Simulation summary

compound; space group; system; functional; remark; workfunction [eV]
ZnAl3; P4/mmm; (110) surface, 10.0 Å film; r2SCAN+D3(BJ)-ATM; -; 4.4
potassium platinum fluoride KPtF₆; -; (112̄0)-cut slab, roughly 7 Å in thickness, outermost F sites occupied by N; DFT-PBEsol; -; 6.9
PdZn₃ intermetallic; Pm3̄m, no. 221; (111) facet, 4.4 Å thick film; DFT-r2SCAN; -; 4.5
ScRhCuAl intermetallic; F4̄3m, no. 216; (110) facet, 13.1 Å thick film; DFT-r2SCAN; -; 3.9
WMo2Al8; C2/m; (100) surface, 4.5 Å film; BLYP; -; 3.4
VCoGe; Pnma; (100) surface, 6.0 Å film; DFT-r2SCAN; -; 3.5
Ag₂In intermetallic; Cmcm, no. 63; (001) facet, 12.0 Å thick film; DFT-r2SCAN; -; 4.3
Ti₂Nb intermetallic; -; (001)-cut slab, roughly 13 Å in thickness, outermost Ti sites occupied by Ta; DFT-HSE06; -; 3.6
CrIr₄ intermetallic; I4/m, no. 87; (001) facet, 3.8 Å thick film; DFT-PBEsol; -; 5.4
(101)-oriented MoSi2-type Au₂Al surface; -; 6.2 Å thick film; MS0; -; 4.7
In₂Sb₄Se₄Te₅; -; germanium substitutional on antimony (site 3 of 4) in a sheet, doped with 25% germanium; TASK; doubtful; 5.1
(100)-oriented RbO₂F₂ surface; C2/m, no. 12; 10.0 Å thick film; DFT-PBEsol; -; 5.9
(112̄0)-oriented Sc₄C₂SbTe surface; P6̄m2, no. 187; 5.2 Å thick film; DFT-HSE06; doubtful; 3.6
lanthanum palladium silver germanide La₂PdAgGe₂; P6̄m2, no. 187; (112̄0) facet, 4.4 Å thick film; WC; -; 3.6
(100)-oriented Rh₅Ge₂Si surface; Pbam, no. 55; 5.4 Å thick film; DFT-PBEsol; -; 4.6
CrSb3S8; R-3m; sheet, 1 layer; DFT-HSE06; -; 5.5
SnSiTe₃; P3̄1m, no. 162; freestanding sheet, 2 monolayers; N12; -; 4.5
La4PdAg3; P4/mmm; (110) surface, 13.2 Å film; v2-sregTM; -; 2.9
palladium indium germanide Pd₅In₂Ge; Pbam, no. 55; (100) facet, 8.4 Å thick film; DFT-r2SCAN; -; 4.5
Co₂Pt₂Ni₃ intermetallic; C2/m, no. 12; (100) facet, 8.0 Å thick film; BEEF-vdW; -; 4.8
Nb₂CrRu intermetallic; P4/mmm, no. 123; (110) facet, 6.6 Å thick film; DFT-PBEsol; -; 4.6
YHf₄Ru₅ intermetallic; P4/mmm, no. 123; (110) facet, 4.6 Å thick film; DFT (LDA); -; 4.0
ZnAl; P4/mmm; (110) surface, 11.9 Å film; DFT-HSE06; -; 4.5
PdCu₃ intermetallic; -; (100)-cut slab, roughly 7 Å in thickness, outermost Cu sites occupied by Cd; DFT-r2SCAN; -; 3.9
barium zinc silicide BaZnSi; P6₃/mmc, no. 194; (112̄0) facet, 6.4 Å thick film; BEEF-vdW; -; 3.4
NbRh2Zn; I4/mmm; (100) surface, 6.1 Å film; DFT-HSE06; -; 4.4
PbO2; -; (010) film, about 15 Å thick, with Se for the outermost O; DFT-PBEsol; -; 5.3
ZrAg₄ intermetallic; Immm, no. 71; (001) facet, 21.8 Å thick film; HISS; -; 3.3
Mg₄HfAg₅ intermetallic; P4/mmm, no. 123; (101) facet, 12.5 Å thick film; DFT-PBEsol; -; 3.9
Mg₃HfNi₄ intermetallic; P4/mmm, no. 123; (110) facet, 4.3 Å thick film; DFT-PBEsol; -; 3.7
Ti2MnFe; Fm-3m; (110) surface, 8.3 Å film; DFT (LDA); -; 4.7
Zr3Se2; I4/mmm; (100) surface, 3.7 Å film; DFT-PBEsol; -; 3.5